Computed values

r²SCAN predicts that Li2US3 (lithium uranium sulfide) [C2/m, monoclinic] has a mean Bader basin volume V_Bader of Li of 4.0 Å3, a mean Bader basin volume V_Bader of U of 19.1 Å3 and a mean Bader basin volume V_Bader of S of 31.2 Å3.

r²SCAN gives Rb3Sc(BO3)2 [P-3m1, trigonal] a mean Bader basin volume V_Bader of Rb of 24.1 Å3, a mean Bader basin volume V_Bader of Sc of 8.6 Å3, a mean Bader basin volume V_Bader of B of 1.7 Å3 and a mean Bader basin volume V_Bader of O of 15.7 Å3.

r²SCAN gives intermetallic CaLaMg [P4/nmm, tetragonal] an E_form of -0.06 eV per atom.

r2SCAN+U predicts that Li3W(PO4)2 [C2/m] has a cell volume per atom of 10.1 Å^3/atom.

r²SCAN gives ZrTi2ZnC [P4/mmm] a C_abs/V of a small sphere in water (400–700 nm) of 13 μm²/μm³ and a C_abs/V of a small sphere in water (700–1350 nm) of 4.1 μm²/μm³.

r2SCAN shifted to the HSE06 gap gives Pm2Be2GeO7 [P-421m, tetragonal] a refractive index for 589 nm light polarised normal to the c axis of 1.88 and a n (E ∥ c, λ = 589 nm) of 1.85.

r2SCAN+rVV10 gives Rb3Cu2PuCl9 (rubidium copper plutonium chloride) [C2/m, monoclinic] a DOS at E_F with SOC of 0.30 per eV per atom.

r2SCAN+rVV10 predicts that K2TiTeSe2 [Cmcm, orthorhombic] has a mean Bader basin volume V_Bader of K of 22.6 Å3, a mean Bader basin volume V_Bader of Ti of 10.8 Å3, a mean Bader basin volume V_Bader of Te of 55.9 Å3 and a mean Bader basin volume V_Bader of Se of 36.4 Å3.

r²SCAN predicts that Ba3MgGa2 [P21/c] has a 5d-projected local density of states at the Fermi level per eV per barium atom of 0.60, a 4s-projected local density of states at the Fermi level per eV per gallium atom of 0.019 and a 4p-projected local density of states at the Fermi level per eV per gallium atom of 0.70.

r2SCAN+U predicts that Ca2MnPtO6 (calcium manganese platinum oxide) [C2/m, monoclinic] has a cell volume per atom of 11.1 Å^3/atom.

r²SCAN predicts that intermetallic Mg6In5 [Cmmm, orthorhombic] has a real part ε_1 of the complex permittivity for 633 nm light of -26 and an absorptive part ε_2 of the complex permittivity for 633 nm light of 28.

r2SCAN+rVV10 gives CuIn3As2Te2 [P-4m2, tetragonal] an elastic constant C11 of 94.8 GPa, an elastic constant C12 of 27.0 GPa, an elastic constant C13 of 45.4 GPa, an elastic constant C33 of 77.5 GPa, an elastic constant C44 of 33.3 GPa and an elastic constant C66 of 15.6 GPa.